First-principles data

NiAuF$_5$ in C2/c | r2SCAN+U | mean Bader basin volume V$_{Bader}$ of Ni 9.3 Å3 | mean Bader basin volume V$_{Bader}$ of Au 17.4 Å3 | mean Bader basin volume V$_{Bader}$ of F 12.9 Å3
Cs$_8$Br$_3$Cl$_4$F in C2/m | r2SCAN+rVV10 | mean Bader basin volume V$_{Bader}$ of Cs 40.1 Å3 | mean Bader basin volume V$_{Bader}$ of Br 46.0 Å3 | mean Bader basin volume V$_{Bader}$ of Cl 40.1 Å3 | mean Bader basin volume V$_{Bader}$ of F 23.8 Å3
KScF$_4$ (potassium tetrafluoroscandate) in C2/m | DFT-r2SCAN | mean Bader basin volume V$_{Bader}$ of K 20.5 Å3 | mean Bader basin volume V$_{Bader}$ of Sc 8.1 Å3 | mean Bader basin volume V$_{Bader}$ of F 16.9 Å3
Na2Mn2Cl3F3 in R32 | r2SCAN+U | mean Bader basin volume V$_{Bader}$ of Na 10.0 Å3 | mean Bader basin volume V$_{Bader}$ of Mn 10.5 Å3 | mean Bader basin volume V$_{Bader}$ of Cl 30.0 Å3 | mean Bader basin volume V$_{Bader}$ of F 16.7 Å3
Co$_2$MnV$_3$(PO$_4$)$_6$ in P1 | r2SCAN+U | mean Bader basin volume V$_{Bader}$ of Co 10.8 Å3 | mean Bader basin volume V$_{Bader}$ of Mn 7.7 Å3 | mean Bader basin volume V$_{Bader}$ of V 7.1 Å3 | mean Bader basin volume V$_{Bader}$ of P 2.8 Å3 | mean Bader basin volume V$_{Bader}$ of O 14.9 Å3
Ca$_3$Au$_6$Zn$_5$ in Pmmn | DFT-r2SCAN | mean Bader basin volume V$_{Bader}$ of Ca 13.6 Å3 | mean Bader basin volume V$_{Bader}$ of Au 25.6 Å3 | mean Bader basin volume V$_{Bader}$ of Zn 15.3 Å3
Sr$_3$In$_2$Sn$_9$ in Immm | DFT-r2SCAN | mean Bader basin volume V$_{Bader}$ of Sr 22.2 Å3 | mean Bader basin volume V$_{Bader}$ of In 27.8 Å3 | mean Bader basin volume V$_{Bader}$ of Sn 33.6 Å3
Ca2CuAuN in P21/m | DFT-r2SCAN | mean Bader basin volume V$_{Bader}$ of Ca 13.7 Å3 | mean Bader basin volume V$_{Bader}$ of Cu 18.4 Å3 | mean Bader basin volume V$_{Bader}$ of Au 34.4 Å3 | mean Bader basin volume V$_{Bader}$ of N 17.8 Å3
EuAgW2O8 in C2/m | DFT-r2SCAN | mean Bader basin volume V$_{Bader}$ of Ag 19.3 Å3 | mean Bader basin volume V$_{Bader}$ of Eu 14.4 Å3 | mean Bader basin volume V$_{Bader}$ of W 9.1 Å3 | mean Bader basin volume V$_{Bader}$ of O 13.1 Å3
ordered MnAs$_{0.25}$P$_{0.75}$ in Pmm2 | DFT-r2SCAN | mean Bader basin volume V$_{Bader}$ of Mn 10.4 Å3 | mean Bader basin volume V$_{Bader}$ of As 20.4 Å3 | mean Bader basin volume V$_{Bader}$ of P 19.4 Å3
V$_{14}$MoRu in P4/mmm | DFT-r2SCAN | mean Bader basin volume V$_{Bader}$ of V 12.5 Å3 | mean Bader basin volume V$_{Bader}$ of Mo 19.1 Å3 | mean Bader basin volume V$_{Bader}$ of Ru 20.2 Å3
Ca2InGa in P4/mmm | DFT-r2SCAN | mean Bader basin volume V$_{Bader}$ of Ca 15.2 Å3 | mean Bader basin volume V$_{Bader}$ of In 39.2 Å3 | mean Bader basin volume V$_{Bader}$ of Ga 35.9 Å3
BaAgAu in P-6m2 | DFT-r2SCAN | mean Bader basin volume V$_{Bader}$ of Ba 27.6 Å3 | mean Bader basin volume V$_{Bader}$ of Ag 27.2 Å3 | mean Bader basin volume V$_{Bader}$ of Au 32.0 Å3
Ca2Sc2CBi2 in I4/mmm | DFT-r2SCAN | mean Bader basin volume V$_{Bader}$ of Ca 15.0 Å3 | mean Bader basin volume V$_{Bader}$ of Sc 11.5 Å3 | mean Bader basin volume V$_{Bader}$ of C 19.6 Å3 | mean Bader basin volume V$_{Bader}$ of Bi 49.0 Å3
C2H2Cl2Cu2N3 in Pnna | r2SCAN+rVV10 | mean Bader basin volume V$_{Bader}$ of Cu 13.1 Å3 | mean Bader basin volume V$_{Bader}$ of C 8.1 Å3 | mean Bader basin volume V$_{Bader}$ of N 11.8 Å3 | mean Bader basin volume V$_{Bader}$ of H 5.5 Å3 | mean Bader basin volume V$_{Bader}$ of Cl 26.4 Å3
Rh$_2$CuZn$_3$ in P4/mmm | DFT-r2SCAN | mean Bader basin volume V$_{Bader}$ of Rh 16.3 Å3 | mean Bader basin volume V$_{Bader}$ of Cu 12.6 Å3 | mean Bader basin volume V$_{Bader}$ of Zn 11.0 Å3